Simulation summary

B-doped wurtzite GaN with B on 8.33% of cation sites ((0001) film with εxx = εyy = +2% in the film plane, one Ga44B4N48 SQS supercell, all dipoles reversed together via the layered hexagonal structure) was studied in DFT (LDA) (remark: not checked against measurements), where its polarisation switching barrier equals 425.5 meV per formula unit and its ΔE(reversed − initial), same dopant site occupancy equals 0.0 meV per formula unit.
Within HSE06 on r²SCAN geometries, an In atom (bonded to 6 O; 2.86 Å from the defect) at interstitial H (charge +1; as a hydroxyl; nearest metals Ga at 2.4 Å, Zn at 2.5 Å, Ga at 2.5 Å, Ga at 2.8 Å and In at 2.9 Å) in amorphous mixed oxide of indium, gallium and zinc in the atomic proportions 2:2:1 (remark: such values missed their lab check, which had only other elements; a learned potential made the glass; includes a lasting rearrangement of the glass) is found to have a ¹¹⁵In NMR quadrupolar coupling parameter C_Q of 226 MHz.
the reaction [Mn(H2O)6]³⁺ + Cl⁻ ⇌ [MnCl(H2O)5]²⁺ + H2O in aqueous solution was studied in r²SCAN-D4/SMD//B3LYP-D4 with no outer waters (remark: the same calculation in ωB97M-V/SMD missed its lab check; the method's mean absolute error on like measurements is 8.8 log units), where its log10 of the association constant at 25 °C equals 17.8.
A C(i) center in molybdenum silicide Mo5Si3 (I4/mcm, tetragonal) was studied in RPBE + defect scattering theory (remark: not checked against measurements), where its orientationally averaged specific residual resistivity (dilute limit) equals 34.3 μΩ cm per at.%.
3.3 O atoms per nm² between two CsCl-type RuSi(110) crystals (lower layer first, close-packed rows parallel) was studied in RPBE (remark: the same calculation in r2SCAN missed its lab check; an idealized interface; the parted faces rebuild; a lower structure may exist), where its work of separation W_sep at the weakest plane equals 2.58 J m⁻².
Within RPBE on rescaled r²SCAN geometries, an isolated 1.06 nm thick (110) slab of IrAl intermetallic (Pm-3m, cubic) (slab of 5 atomic layers, ordered H adlayer (7.9 atoms/nm²) on the top surface, 300 K, transport along [001]) (remark: not checked against measurements) is found to have a ballistic conductance per unit width for a Fermi level shift of -0.2 eV of 9.73 G₀/nm, a ballistic conductance per unit width for a Fermi level shift of -0.1 eV of 9.02 G₀/nm, a ballistic conductance per unit width for a Fermi level shift of +0.1 eV of 8.18 G₀/nm and a ballistic conductance per unit width for a Fermi level shift of +0.2 eV of 7.51 G₀/nm.
the gas-phase reaction MoCl5(NH2) → MoCl5 + NH2 was studied in a collision-limit estimate on ωB97M(2)//PBE0-D3(BJ) (remark: not checked against measurements), where its log10 of an upper bound on the high-pressure rate constant in s⁻¹ at 200 °C equals 0.4, its log10 of an upper bound on the high-pressure rate constant in s⁻¹ at 300 °C equals 3.5 and its log10 of an upper bound on the high-pressure rate constant in s⁻¹ at 400 °C equals 5.7.
Within B2GP-PLYP-D3(BJ)//ωB97X-D3(BJ), gaseous CoCl(OH) (name: chloro(hydroxo)cobalt) (remark: not checked against measurements) is found to have an ionisation energy (vertical) of 10.66 eV and an adiabatic IE of 10.03 eV.
Within transition-state theory on optB88-vdW//r²SCAN+rVV10, the reaction O-H* + HfCp(NMe2)3 → O-Hf(C5H5)(NMe2)2* + HNMe2 (HfCp(NMe2)3 = (cyclopentadienyl)tris(dimethylamido)hafnium) at a full inhibitor layer of pivalic acid (bound by tBuCOOH + OH* → C5H9O2* + H2O; 3.3 per nm²), less one molecule per cell, on OH-terminated amorphous HfO2 (6.7 OH nm⁻²) (in-plane cell area 1.19 nm², pressure of the gas 10 Pa) (remark: not checked against measurements; one patch of a glass that a learned potential made; with estimated vibrations) is found to have a log10 of the net rate per site in s⁻¹ at 150 °C, ignoring competing reactions of -20.6, a log10 of the net rate per site in s⁻¹ at 250 °C, ignoring competing reactions of -17.6 and a log10 of the net rate per site in s⁻¹ at 350 °C, ignoring competing reactions of -15.9.
Within rev-vdW-DF2//r²SCAN+rVV10, the reaction O-H* + O-InMe2* → (O)2InMe* + CH4 (later ligand exchange; following O-H* + InMe3 → O-InMe2* + CH4; the grafted In is bonded to one O of the surface) on amorphous SiO2 with a surface OH concentration of 4.1 per nm² (slab model with a 1.45 nm² lateral cell) (remark: r2SCAN+rVV10 missed its lab check on barriers; one patch of a glass that a learned potential made) is found to have an activation energy of 1.03 eV and a barrier for the back reaction of the adsorbed products of 0.98 eV.
A surface O atom (bonded to 2 Al, and to Zr of the adsorbate; level with the adsorbate-free surface's top heavy atom; one of 2 alike) beside the adsorbed product of the step O-H* + O-Zr(NMe2)3* → (O)2Zr(NMe2)2* + HNMe2 (earlier: Zr(NMe2)4 binds at O-H and loses NMe2 as HNMe2) on surface-hydroxylated (0001) α-Al2O3 (areal density of bridging OH = 15.3 nm⁻²) (adsorbed at a surface density of 0.73 × 10¹⁴ per cm²) was studied in PBEsol ΔSCF on r²SCAN+rVV10 geometries (remark: its lab check passed, but had no case like this; the product may have lower forms), where its O 1s XPS binding energy referred to the vacuum level of the surface before adsorption and calibrated to a single measured peak equals 534.12 eV and its O 1s binding energy shift relative to the substrate peak equals -0.23 eV.
Within r²SCAN+rVV10, zinc blende AlN with Zn on 16.7% of the cation sites and Ti on 16.7% of the cation sites (stress-free, one quasi-random Al32Zn8Ti8N48 cell) is found to have an effective CN of N of 3.9 and an average bond length of N of 1.912 angstrom.